Calculated properties

Formula; Space group; Case; Theory; Remark; Result
Ga2In4P3As3; Cm; -; PET-MAD-S 1.6 (machine-learned potential); without LO-TO splitting; top zone-centre optical mode 328 cm-1
antifluorite lithium selenide; -; -; vdW-DF-C09; without LO-TO splitting; top zone-centre optical mode 370 cm-1
Mg2AsO5; Pnnm; -3% uniaxial strain along [010]; SevenNet-0 (machine-learned potential); -; "strain energy per atom 2.799 meV/atom; uniaxial normal stress (compression negative) -2.104 GPa"
Ge3C; R3m; P = 8 GPa; GFN1-xTB (tight binding); -; theoretical bandgap 0.00 eV